DFT results

LAK on r2SCAN geometries run on low-density a-InGaZnO4 (ρ = 5.24 g/cm³), O atom (bonded to 2 In and 1 Ga; 3.35 Å from the defect) at an O vacancy holding two H (charge 0; as two H on metals; the missing O was bonded to 1 In, 1 Ga and 1 Zn; nearest metals Ga at 1.7 Å, Zn at 2.0 Å, In at 2.6 Å, Zn at 3.0 Å and In at 3.6 Å) (remark: such values missed their lab check; a learned potential made the glass; includes a lasting rearrangement of the glass) finished: C_Q (e²qQ/h) of ¹⁷O = 4.19 MHz
BEEF-vdW on rescaled rev-vdW-DF2 geometries run on N diffusion toward the bulk at the Si-terminated NbSi2(10-12) surface, 9.8 N/nm² adlayer (10/cell), weakest-bound atom, subsurface ≤ 2.15 Å deep → 2.15–4.3 Å deep, most stable site of each range, rest on the surface (remark: not checked against measurements; the layer reconstructs the surface, and other reconstructions may be lower) finished: effective barrier for the overall process, ZPE not included = 1.85 eV